{"compound": "Ru", "system": "Au_{Ru}, Au doping level: 6.25%", "method": "revPBE", "N(E) within ~0.4 eV of EF [states/eV per atom]": 0.986}
{"compound": "B₆P₅N", "space_group": "No. 8", "system": "neutral Vac_{P} (site 3 of 3), cell size N_atoms = 36", "method": "r2SCAN meta-GGA", "mean outward relaxation of the nearest neighbours around the defect [Å]": 0.058, "displacement d_max of the most displaced host atom [Å]": 0.200}
{"compound": "Cd2ZnSeTe2", "space_group": "Imm2", "method": "DFT (PBEsol)", "average volume per atom [Å^3/atom]": 29.7}
{"compound": "(001)-oriented MnGe surface", "space_group": "No. 198", "system": "7.0 Å thin film", "method": "DFT (PBEsol)", "total magnetic moment per atom [μB per atom]": 1.04}